At the PBE+U level, Mg$_{2}$TiGeO$_{6}$ [R3, rhombohedral] (-0.8% biaxial strain in the (10-10) plane) shows a computed smallest direct gap of 3.625 eV.
At the PBE+U level, HfZrTi$_{2}$O$_{8}$ [Pm, monoclinic] (+0.8% biaxial strain in the (001) plane) shows a computed E$_{gap}$ of 3.52 eV.
According to r2SCAN, β-Li$_{2}$SO$_{4}$ (-2.25% uniaxial strain along [010]) has a strain energy of 1.079 meV/atom and a stress along the uniaxial loading direction (positive for tension) of -1.273 GPa.
According to SevenNet-0 (machine-learned potential), cubic SrHfO$_{3}$ [Pm$\bar{3}$m, cubic] (+0.8% uniaxial strain along [110]) has a strain energy of 0.636 meV/atom and a stress along the uniaxial loading direction (positive for tension) of 1.798 GPa.
At the PW91 level, BAl3As4 [P-43m] (remark: doubtful: it includes the strain energy of another functional's geometry) shows an energy per atom referenced to the Amm2 atomic arrangement of -22.84 meV/atom.
At the MACE-MPA-0 (machine-learned potential) level, Ge2BiSb3Te8 [Cm] shows a ΔH$_{f}$ of -0.09 eV atom⁻¹.
According to PBEsol, Ta3V7Ge6 [P-62m] (+3% biaxial strain in the (10-10) plane) has a mean atomic volume of 15.0 Å^3/atom.
According to PBE, CsRbSr$_{2}$Cl$_{6}$ [Amm2, orthorhombic] (+1% biaxial strain in the (001) plane, other dimensions held) has a computed E$_{gap}$ of 5.16 eV.
At the EAM (force field) level, Au$_{3}$Cu [Pm$\bar{3}$m, cubic] (remark: without LO-TO splitting) shows a top zone-centre optical mode of 155 cm-1.
At the MACE-MPA-0 (machine-learned potential) level, HfTiV$_{2}$O$_{8}$ [P2, monoclinic] shows a lowest ω$_{opt}$(Γ) (< 0 if imaginary) of -224.2 cm-1.
According to GW (G₀W₀@PBE), h-BN has a computed E$_{gap}$ of 5.09 eV. Experiment gives it a band gap of 5.8 eV (hexagonal, direct).
At the PBEsol level, Sb$_{2}$WS$_{6}$ [Aea2, orthorhombic] shows a computed smallest direct gap of 0.516 eV.
According to HSE06, vacancy-ordered double perovskite Cs$_{2}$TeI$_{6}$ has a computed smallest direct gap of 2.343 eV.
According to r2SCAN+D4, Tl$_{4}$Ga$_{4}$SSe$_{7}$ [P3m1, trigonal] (remark: doubtful: it includes the strain energy of another functional's geometry) has a ΔH$_{f}$ of -0.43 eV atom⁻¹.
According to r2SCAN, GeCuTe$_{2}$ [P4/mmm, tetragonal] (remark: doubtful) has an average DOS within approximately ±0.2 eV of the Fermi level of 0.547 states/eV per atom and an average electron speed at the Fermi level of 5.529 10⁵ m/s.
At the r2SCAN level, monoclinic AlGa2InO6 [#8] (+3.6% uniaxial strain along [100]) shows a longest In bond length in the first coordination shell of 2.037 Å and a mean transverse strain ε$_{trans}$ of -3.620 %.
At the PW91 level, Zr$_{3}$Si$_{5}$Ge$_{8}$ [Pmm2, orthorhombic] shows a ΔH$_{f}$ of 0.21 eV atom⁻¹.
At the PET-OMat-S (machine-learned potential) level, In$_{2}$GaP$_{3}$ [P3m1, trigonal] (on the lattice of In2GaAs3) shows a bulk modulus of 33 GPa.
At the PET-OMat-S+D3(BJ) (machine-learned potential) level, Ga$_{2}$O$_{3}$ [R3m, rhombohedral] (remark: without LO-TO splitting) shows a top zone-centre optical mode of 682 cm-1. Experimentally, Ga2O3 (β, C2/m) has a highest zone-centre phonon of 763 cm⁻¹ (298 K, Ag(10), highest Raman-active mode).
At the r2SCAN+D3(BJ) level, WZrS$_{3}$Se [P3m1, trigonal] shows a ΔH$_{f}$ of -1.15 eV atom⁻¹.
According to GFN1-xTB (tight binding), Ti$_{2}$CN [Pmmn, orthorhombic] (-0.8% uniaxial strain along [100]) has a strain energy of 0.579 meV/atom and a stress along the uniaxial loading direction (positive for tension) of -2.608 GPa.
At the HSE06 level, BaAlSiH [P3m1, trigonal] (-2.4% biaxial strain in the (0001) plane) shows a computed smallest direct gap of 1.904 eV.
At the MACE-MPA-0 (machine-learned potential) level, Ge$_{3}$SiO$_{8}$ [R$\bar{3}$, rhombohedral] (-1.2% biaxial strain in the (0001) plane) shows a strain energy of 4.360 meV/atom and a half-trace of the in-plane stress tensor (compression negative) of -6.887 GPa.
At the PBEsol level, TaRuRhAl [P4mm, tetragonal] shows a computed E$_{gap}$ of 0.00 eV.